First-principles data

## amorphous InGaZnO4 (cooled at 3 K/ps), nearest metal to an H on metal at an O vacancy holding one H (charge +1)
r2SCAN ΔSCF results
remark: not checked against measurements; a learned potential made the glass; most sites include a lasting rearrangement of the glass
1σ spread of the Ga 2p core-level binding-energy shift over 9 sites where that atom is Ga: 0.21 eV

## a-SiO2 (4.1 OH/nm²), reaction O-H* + Ru(chd)(CO)3 → O-Ru(CO)3(chd·H)* (Ru(chd)(CO)3 = tricarbonyl(1,3-cyclohexadiene)ruthenium) at a full inhibitor layer of butylphosphonic acid (bound by BuPO3H2 + OH* → PC4H10O3* + H2O; 3.4 per nm²), cell footprint 1.45 nm², gas pressure set to 10 Pa
transition-state theory on HSE06-D3(BJ)//r2SCAN+rVV10 results
remark: not checked against measurements; from a constrained structure, not a true saddle; one patch of a glass that a learned potential made; the slab has a lower form; with estimated vibrations
log10 of the rate constant from the adsorbed state in s⁻¹ at 250 °C: -39.6